## Ir₂NiAu₂ in R3̄m, rhombohedral
HSE06 results
volume: 15.0 Å^3/atom